formula & space group & method & energy per atom referenced to the MoSi$_2$-type structure [meV atom⁻¹] \\
\hline
WSi$_2$ & Fm$\bar{3}$m & MACE-MPA-0 (machine-learned potential) & 875.1 \\